Calculated properties

Na4SiO4 [P-421c] by DFT-r2SCAN => density 2.78 g/cm³, energy above competing phases 50 meV/atom, cohesive energy 4.49 eV/atom; vs experiment: Na4SiO4 (hexagonal): density 2.5 g/cm³